{"compound": "amorphous InGaZnO4 with a surface OH density of 6.9 nm⁻²", "system": "band of the O-H stretch of OH bonded to Ga (one mode per cell) at the reacting site after the step O-HfCl3* + H2O → O-HfCl2(OH)* + HCl (earlier: HfCl4 binds at O-H and loses Cl as HCl), slab model with a cell area of 1.2 nm²", "method": "GGA-PBEsol", "remark": "such values missed their lab check in r2SCAN+rVV10; one small patch, and a learned potential made the glass; other bonds also changed, which the equation doesn't show; the product may have lower forms", "harm. freq. [1/cm]": 3721}
{"compound": "β-Si3N4(0001) (NH2: 6.0/nm², NH: 6.0/nm²)", "system": "reaction N-Ti(NH2)2(NMe2)* + NH3 → N-Ti(NH2)3* + HNMe2 (co-reactant's ligand exchange; following N-H* + Ti(NMe2)4 → N-Ti(NMe2)3* + HNMe2 and then N-Ti(NMe2)3* + NH3 → N-Ti(NH2)(NMe2)2* + HNMe2 and then N-Ti(NH2)(NMe2)2* + NH3 → N-Ti(NH2)2(NMe2)* + HNMe2; the grafted Ti is bonded to one NH of the surface), computational cell spanning 1.50 nm^2", "method": "transition-state theory on HSE06-D3(BJ)//r2SCAN+rVV10 with a ωB97M-V cluster correction", "remark": "r2SCAN+rVV10 missed its lab check on barriers", "log10 of the gas-surface reaction rate per available site (s⁻¹) at a reactant partial pressure of 1 Torr and 100 °C": -5.0, "log10 of the gas-surface reaction rate per available site (s⁻¹) at a reactant partial pressure of 1 Torr and 200 °C": -3.5, "log10 of the gas-surface reaction rate per available site (s⁻¹) at a reactant partial pressure of 1 Torr and 300 °C": -2.5, "log10 of the gas-surface reaction rate per available site (s⁻¹) at a reactant partial pressure of 1 Torr and 400 °C": -1.7, "log_10 k(100 °C) for barrier crossing by the adsorbed reactant (k in s⁻¹)": 0.3, "log_10 k(200 °C) for barrier crossing by the adsorbed reactant (k in s⁻¹)": 3.0}
{"compound": "isolated scandium adatom on an unsupported 2H-MoTe2 monolayer", "method": "r2SCAN+rVV10 with spin–orbit coupling", "remark": "the same atoms are lower as another defect; such values missed their lab check", "(1+/0) defect level above the top of the valence band [eV]": 0.65, "(1+/0) defect level below the bottom of the conduction band [eV]": 0.39, "CTL (+1/0) w.r.t. vacuum [eV]": -4.30, "(0/1−) defect level above the top of the valence band [eV]": 1.27, "(0/1−) defect level below the bottom of the conduction band [eV]": -0.24, "CTL (0/-1) w.r.t. vacuum [eV]": -3.67}
{"compound": "clean Y2O3(111) (bixbyite, space group Ia-3)", "system": "surface Y atom (bonded to 5 O, and to 2 O of the adsorbate; 1.1 Å below the adsorbate-free surface's top heavy atom) beside reacted hexafluoroacetylacetone (enol) (split into C5HF6O2 (on Y) and H (on O)), 0.52 nm⁻² coverage", "method": "r2SCAN+rVV10", "remark": "other products may be lower", "d_min(Y–O) [Å]": 2.22, "max. Y-O bond distance [Å]": 2.34, "shortest Y–O bond length to the adsorbate [Å]": 2.46, "d_max(Y–O_ads) [Å]": 2.55}
{"compound": "zinc-blende GaP", "space_group": "F-43m", "system": "Ga on P's site, net spin 2 μB at charge 0 and 1 μB at charge -1", "method": "HISS", "remark": "the spin is unsure; the carrier changes its orbital on the way; such barriers missed their lab check, and real ones can be far lower", "Marcus barrier for conduction-band electron capture by the 0 charge state [eV]": 1.16, "non-radiative hole-capture barrier by Marcus theory, starting from charge state -1 [eV]": 0.39}
{"compound": "a-HfO2 on a-SiO2", "system": "interstitial H (charge -1; 1.8 Å into the amorphous SiO2 from the interface; nearest its centre are H at 0.0 Å, Hf at 1.8 Å and O at 2.6 Å) in a stack", "method": "PBEsol on HSE06 geometries", "remark": "atoms' shifts narrowly missed their lab check; one small model of the interface", "average initial-state O 1s BE shift due to the defect for 2 atoms 3.7 Å from its center [eV]": -0.32, "defect-induced Si 2p BE shift in the initial-state approximation (one atom, 3.7 Å from the defect center) [eV]": -0.45}
{"compound": "an O vacancy with added H near the interface of SiO2 on Si(001)", "system": "5.3 Å into the amorphous SiO2 from interface 1", "method": "HSE", "remark": "one site in one model; this method missed its lab check", "29Si isotropic hyperfine interaction at the main spin-bearing atom, charge state 0 [MHz]": -1141.4}
{"compound": "Si vacancy near the interface of nitrided SiO2 on Si0.75Ge0.25(110) strained to Si", "system": "distance into Si0.75Ge0.25 from interface 1: 8.5 Å, first coordination shell of 3 Ge and 1 Si", "method": "TASK", "remark": "one site in one model; the same calculation in HSE06 missed its lab check", "Fermi level position above the Si0.75Ge0.25 VBM where the stable charge state changes between 0 and -1 [eV]": 0.35, "Fermi level position above the Si0.75Ge0.25 VBM where the stable charge state changes between -1 and -2 [eV]": 0.71}
{"compound": "gaseous GaH2Me", "system": "name: dihydrido(methyl)gallium", "method": "G0W0@ωB97X-D3(BJ)//ωB97X-D3(BJ)", "remark": "not checked against measurements", "ionisation energy of occupied level 2, counted from the highest, degenerate levels grouped [eV]": 11.0, "ionisation energy of occupied level 3, counted from the highest, degenerate levels grouped [eV]": 14.2, "ionisation energy of occupied level 4, counted from the highest, degenerate levels grouped [eV]": 15.1, "ionisation energy of occupied level 5, counted from the highest, degenerate levels grouped [eV]": 22.2, "ionisation energy of occupied level 6, counted from the highest, degenerate levels grouped [eV]": 26.2}
{"compound": "alpha-aluminum oxide", "system": "(Zr_Al–C_O) defect complex, charge 0, spin 1/2, about C1 symmetry, nucleus: Zr with 5 O at 2.00 to 2.18 Å and 1 C at 2.04 Å, part of the defect, 2.04 Å from the atom with the most spin", "method": "PBEsol on HSE06 geometries", "remark": "the isotropic part is numerically unsure by about 3 MHz; the isotropic part lacks core polarization", "⁹¹Zr isotropic hyperfine coupling constant [MHz]": -174}
{"compound": "C_Si + H near the Si4O5N2/Si(001) interface", "system": "located in Si, interface 1 at a distance of 3.5 Å", "method": "r²SCAN", "remark": "one site in one model; not checked against measurements", "energy of passivation with H2 molecules as the source or sink of atoms (E_F midway between the Si VBM and CBM, negative if exothermic) [eV]": 0.03}
{"compound": "rock salt AlN with C on 2.08% of the anion sites and O on 2.08% of the anion sites", "system": "unstrained Al48CN46O supercell", "method": "r²SCAN", "remark": "the same calculation in r2SCAN+rVV10 missed its lab check", "relative energy with respect to the wurtzite phase [meV per formula unit]": 338.1}